DFT results

crystal, symmetry, experimental value, functional, remark, theoretical band-gap energy [eV]
NiZn13, C2/m, -, DFT-r2SCAN, -, 0.00
Ca2VWO6, P21/c, -, DFT-HSE06, -, 1.29
NbVAl, Pnma, -, DFT-r2SCAN, -, 0.00
Ba2ZnTe2F2, P-4m2, -, DFT-HSE06, -, 2.39
SrSbO2F, P21/m, -, DFT-r2SCAN, -, 3.33
Ba2CaMnN4, Pbca, -, DFT-HSE06, -, 1.20
fergusonite-type samarium orthotantalate, -, optical gap 3.68 eV (diffuse reflectance), DFT-HSE06, 4f levels left out, 5.71
RbTlCuBr6, P1, -, DFT-HSE06, -, 2.03
Te2S3Cl, P-1, -, r²SCAN+rVV10, -, 1.20
C8H6N3NaO2, C2/c, -, r²SCAN+rVV10, -, 3.17
FrYbS2, R-3m, -, DFT-HSE06, -, 2.25
ScNi2As2, P4/nmm, -, DFT-r2SCAN, -, 0.00
RuAuSb6, C2/m, -, r²SCAN+rVV10, -, 0.00
Zr2Te, Pnma, -, DFT-HSE06, -, 0.00
NaSrAsO4, Pnma, -, DFT-HSE06, -, 5.57
Rb4UNp3S8, R-3m, -, DFT-HSE06, -, 0.75
LiBaLaTeO6, F-43m, -, DFT-HSE06, -, 5.34
KIr2GeP, I4mm, -, DFT-r2SCAN, -, 0.00
CsZrF5, P4/mmm, -, DFT-r2SCAN, -, 6.72
MgPtGa, P63/mmc, -, DFT-r2SCAN, -, 0.00
K3CrF6, Fm-3m, -, DFT-HSE06, -, 6.06
LaNbB4, P6/mmm, -, DFT-r2SCAN, -, 0.00
ScAl2CON, R-3m, -, DFT-HSE06, -, 1.09
Mg3MnTe4, Pmn21, -, DFT-HSE06, -, 3.28
LiTmIn2Cl6, P21/c, -, DFT-HSE06, 4f levels left out, 4.26
LaPt2GeSb, P21/m, -, DFT-HSE06, -, 0.00
dibasic lead sulfate (Pb3O2(SO4)), Cmcm, -, DFT-HSE06, -, 3.84
K2HgSnTe2Se2, Fmm2, -, DFT-HSE06, -, 1.64
Cs3NaPu2Br9, P-3m1, -, DFT-HSE06, -, 0.00
Tl3CdPu2S6, C2/m, -, DFT-HSE06, -, 0.42
CaCd2F6, P42/mnm, -, DFT-r2SCAN, -, 4.58
Ac2UNpN6, Fm-3m, -, DFT-r2SCAN, -, 1.03